According to G₀W₀@r²SCAN + r²SCAN relaxation energies, N on O's site in rhombohedral BaTiO3 (R3m) (remark: an unsure finite-size correction; the host's gap is unsure; not converged with the cell's size; not checked against measurements) has an E(4+/5+) - E_VBM of 0.30 eV.